Simulation summary

r2SCAN+rVV10 run on Pt interstitial impurity inside a free-standing trigonal-prismatic (2H) MoS2 monolayer (remark: the same atoms are lower as another defect; not checked against measurements) finished: binding energy of the free neutral atom to the sheet (positive if bound) = -1.14 eV